low-density a-InGaZnO₄ (ρ = 5.24 g/cm³), O atom (bonded to 1 In and 2 Ga; 2.70 Å from the defect) at an O vacancy holding one H (charge +1; as H on metal; the missing O was bonded to 2 Ga and 1 Zn; nearest metals Ga at 1.9 Å, Zn at 2.7 Å, Ga at 3.1 Å, Zn at 3.2 Å and Ga at 3.3 Å)
functional: LAK on r²SCAN geometries
remark: such values missed their lab check; a learned potential made the glass
¹⁷O C_Q: 5.44 MHz

shorted FeCAP made of (001)-oriented Pca21 Hf₀.₅Zr₀.₅O₂ and Mo(110) electrodes, 8 cation planes thick, ordered alloy, bcc Mo strained to fit the film, abrupt single-domain model, polarization counted from cubic fluorite, with Ta in place of all the outermost cations and 1/2 O added for each outermost cation at its top interface, polarized away from the top interface, at the interface that the polarization points toward
functional: r²SCAN+rVV10
remark: not checked against measurements; the film reconstructed here
surface density of contacts between the film's Hf and the electrode's Mo: 13.9 per nm²
shortest contact distance between film Hf and electrode Mo atoms: 2.81 Å
average Hf(film)–Mo(electrode) contact distance: 3.27 Å

the aqueous cleavage of the Si-Si bond of Si(OH)3-SiH3 (a cluster model of silicon) by acid hydrolysis with H3O⁺, 3 further explicit waters, etchant at 1 mol/L, associative path
functional: LC-ωPBE-D3(BJ)/SMD//B3LYP-D4
remark: this method missed its lab check; probably too high, as the hydronium must stay beside the bond
effective activation Gibbs energy at 25 °C (maximum rise above the lowest preceding minimum, reactants included): 156.0 kJ/mol
base-10 logarithm of the per-bond Eyring rate in s⁻¹ at 25 °C and an etchant concentration of 1 mol L⁻¹: -14.5

bulk GaF3 (R-3c), etch reaction GaF3(s) + HNMe2(g) → GaF2(NMe2)(g) + HF(g)
functional: RPBE//r²SCAN+rVV10
remark: only r2SCAN+rVV10 has a lab check's verdict
overall reaction energy per removed atom: 1.46 eV